Simulation summary

Formula; Symmetry; Case; Functional; Remark; Result
ZnBeS2(010) surface; Cm; 7.2-Å-thick slab; HISS; -; calculated Eg 4.68 eV
Ba2LaTaO6; R-3; Zr substituting for Ba, 1 in 8; HSE; doubtful: it includes the strain energy of another functional's geometry; substitution energy E_sub 3.14 eV
AlGa4N2P3(11-20) surface; R3m; 7.2-Å-thick slab; HSE; -; calculated Eg 1.96 eV
Hg2CdSe3(010) surface; Cc; 6.5-Å-thick slab; r²SCAN; -; "average nearest-neighbor distance 2.615 Å; slab thickness between the outermost nuclei 4.719 Å; closest atom–atom distance 2.605 Å"
Nb2Se3; -; Ta substituting for Nb (site 1 of 2) in a sheet, 1 in 14; HSE; doubtful: the cells may differ in a second way, such as a distortion that only some of them made, so their differences needn't come from the stated change; average DOS within approximately ±0.4 eV of the Fermi level 0.266 states/eV per atom
TlLiCl4; C2/m; -; rVV10; -; "calculated maximum gap around the Fermi energy 1.594 eV; calculated E_LUMO − E_HOMO 1.594 eV"
ZnZr2N(001) surface; Cmcm; 4.4-Å-thick slab; r²SCAN; -; surface energy per unit area 1.67 J m⁻²
GaInSc3N5(010) surface; Imm2; 9.0-Å-thick slab; GGA-PBEsol; -; surface energy per unit area 1.06 J m⁻²
W2B(101) surface; I4/mcm; 7.2-Å-thick slab; GGA-PBEsol; -; average DOS within approximately ±0.2 eV of the Fermi level 0.573 states/eV per atom
Mg4PtPdGe2; P-6m2; (11-20) surface, 6.6 Å film; GGA-PBEsol; -; E_vac − EF 4.09 eV
SrBaSe2O8; R-3; -; GGA-PBEsol; -; "elastic constant C13 33.40 GPa; elastic constant C33 49.78 GPa; elastic constant C44 30.73 GPa; νH 0.315"
NbTa2P(010) surface; Cmcm; 14.4-Å-thick slab; r2SCAN+SOC; doubtful: it includes the strain energy of another functional's geometry; surface energy per unit area 2.71 J m⁻²